DFT results

Si(111) with a monolayer of F (one on each outermost Si atom), etch step (*Si)3SiF + H2O(g) → (*Si)3Si(OH) + HF(g) (H2O replacing F), 1.15 nm² cell | r²SCAN+rVV10 | vibrational zero-point correction to ΔE‡ with respect to the pre-reaction adsorption complex -0.06 eV | ZPE correction to the transition-state energy relative to the separated reactants 0.01 eV | ZPE correction to E_ads (before reaction) 0.07 eV | ZPE(separated products) − ZPE(separated reactants) -0.03 eV
H-terminated Si(001)-(2×1), reaction Si2H6(g) + H* → Si2H5* + H2(g) (exchange with a surface group; the molecule's Si atom gives one of its own H atoms to the leaving group, and takes the surface's) at a surface Ge atom next to Ge, 2.36 nm² cell | r²SCAN+rVV10 | ΔE_ZPE of the intrinsic activation barrier (adsorbed state → TS) -0.12 eV | zero-point energy correction to the transition-state energy relative to the separated reactants -0.08 eV | ΔZPE_ads before reaction 0.04 eV | change in zero-point energy from the separated reactants to the separated products -0.10 eV
pristine α-Al₂O₃(0001), reaction SiMe2(NMe2)2 → SiMe2(NMe2)* + NMe2* (dissociative adsorption), 1.37 nm² cell | r²SCAN+rVV10 | ΔE_ZPE of the intrinsic activation barrier (adsorbed state → TS) -0.03 eV | zero-point energy correction to the transition-state energy relative to the separated reactants -0.04 eV | ΔZPE_ads before reaction -0.01 eV | zero-point vibrational contribution to the energy of reaction, with the separated reactants as the zero of energy and the product as the final state -0.02 eV
amorphous SiO2 with 4.1 OH per nm², reaction O-SiHCl2* + H2O → O-SiHCl(OH)* + HCl (co-reactant's ligand exchange; following O-H* + SiHCl3 → O-SiHCl2* + HCl; the grafted Si is bonded to one O of the surface), 1.45 nm² cell | r²SCAN+rVV10 (remark: one patch of a glass that a learned potential made) | ΔE_ZPE of the intrinsic activation barrier (adsorbed state → TS) 0.03 eV | zero-point energy correction to the transition-state energy relative to the separated reactants 0.12 eV | ΔZPE_ads before reaction 0.10 eV | change in zero-point energy from the separated reactants to the separated products -0.02 eV
otherwise H-covered 4H-SiC(0001), reaction C3H8(g) → CH(CH3)2* + H* (dissociative adsorption) at two neighbouring top atoms (bare Si and bare Si), 0.98 nm² cell | r²SCAN+rVV10 | ΔE_ZPE of the intrinsic activation barrier (adsorbed state → TS) -0.18 eV
amorphous Si2N2O with 1.7 NH2, 3.4 OH and 3.4 NH per nm², etch step (*NH)2(*O)Si(OH) + HF(g) → (*NH)2SiF(OH) + *OH (HF breaking the Si-O back bond, with a neighbouring group of the surface as the proton's relay), at the Si that starts bonded to O at 1.62, O at 1.66, N at 1.70 and N at 1.73 Å, whose 1.66 Å bond breaks, 1.18 nm² cell | r²SCAN+rVV10 (remark: one patch of a glass that a learned potential made; one site of one small amorphous model; the saddle covers only a later part of the step; the surface is metastable, as it has a lower form) | vibrational zero-point correction to ΔE‡ with respect to the pre-reaction adsorption complex -0.11 eV | ZPE correction to the transition-state energy relative to the separated reactants -0.03 eV
otherwise H-covered Ge(001)-2×1, reaction Si2H5* → SiH* + SiH4(g) (elimination from an adsorbed fragment; the group's SiH3 leaves with one of its own H atoms) at the two atoms of one dimer (Ge-Si2H5 and Ge-H), 2.56 nm² cell | r²SCAN+rVV10 | ZPE correction to the activation barrier, measured from the start of the path -0.05 eV | change in the reaction energy on including ZPE, with the products fully separated -0.07 eV
β-Si₃N₄(0001) terminated with 6.0 NH₂/nm² and 6.0 NH/nm², etch step (*N)SiF3 + HF(g) + NH3(g) → *NH + NH3(g) + SiF4(g) (HF breaking the last Si-N back bond, with NH3 as the proton's relay; once the site has reacted with 2 HF; the site also has a dative bond), 1.50 nm² cell | r²SCAN+rVV10 (remark: the reference surface relaxed to a lower form) | change in zero-point energy from the adsorbed state to the transition state -0.02 eV | zero-point energy correction to the transition-state energy, relative to the separated reactants 0.14 eV | zero-point correction to the co-adsorption energy of both molecules before reaction 0.16 eV | ΔE_ZPE for the reaction, from isolated reactants to isolated products 0.09 eV